Computed values

crystal & space group & case & functional & remark & result \\
\hline
Mo$_{2}$N (dimolybdenum nitride) & I4$_{1}$/amd, tetragonal & Al in an interstitial position & r²SCAN & not checked against measurements; the host's order may not be its lowest; the perfect host can distort, which makes this less sure; a lower, rearranged form of the interstitial may be missing; a lower, disordered structure isn't counted; it pushes an atom of N off its site & E$_{sol}$(Al) vs. bulk Al 5.10 eV \\
RuTi & Pm-3m & W on Ru's site & optB86b-vdW on r²SCAN geometries & not checked against measurements & solution energy of W relative to bulk W and bulk Ru 1.24 eV \\
amorphous SiO2 of low density & - & one HF molecule, at one cell's lowest site, centred 2.65 Å from the nearest atom of the undisturbed glass, closest contact H to O 1.71 Å & r²SCAN+rVV10 & not checked against measurements; the glass is a bond-switching model & insertion energy (from the gas phase, negative when bound) -0.48 eV; zero-point vibrational energy (ZPVE) correction to the solution energy 0.07 eV \\
TaN (tantalum nitride) & P$\bar{6}$m2, hexagonal & Ni at the Ta position, Δμ$_{i}$ ≤ 0 and vacancy E$_{f}$ ≥ 0 as the only bounds on the rich limits, no limits from other compounds & r²SCAN & not checked against measurements & dissolution energy of Ni from bulk Ni (Ta-rich) 3.66 eV; dissolution energy of Ni from bulk Ni (N-rich) 1.01 eV \\
MoN (molybdenum mononitride) & Pnma, orthorhombic & Ni at the N position & r²SCAN & not checked against measurements; the perfect host can distort, which makes this less sure & solution energy of Ni relative to bulk Ni and N$_{2}$ 4.26 eV \\
non-crystalline SiCN hydrogenated to 21 at.% H (cell formula Si$_{46}$N$_{32}$C$_{26}$H$_{28}$) & - & one CH4 molecule, most stable location in one simulation box, center-to-nearest-atom distance in undisturbed glass: 2.46 Å, shortest H···H contact: 2.21 Å & r²SCAN+rVV10 & not checked against measurements; the glass is a bond-switching model; for the intact gas, which may also react with the glass & insertion energy (from the gas phase, negative when bound) -0.41 eV; zero-point vibrational energy (ZPVE) correction to the solution energy 0.05 eV \\
an extra Ru atom in amorphous LaAlO3 & - & charge +3, Fermi level at mid-gap, mean over cells' lowest sites & r²SCAN & not checked against measurements; a learned potential made the glass & incorporation energy with respect to bulk Ru 3.24 eV; solution energy (atomic Ru reference) -3.03 eV \\
extra Cu atom in OSG (SiCOH) in which one quarter of the bridges are CH$_{2}$ & - & charge state q = 0, lowest-energy site per supercell, averaged over supercells & DD-PBE0 on r²SCAN geometries & not checked against measurements; the glass is a bond-switching model & solution energy (atomic Cu reference) 0.21 eV \\